Simulation summary

hexagonal HfNb2N3 (space group P-6m2, No. 187); r²SCAN; formation energy per atom -1.46 eV/atom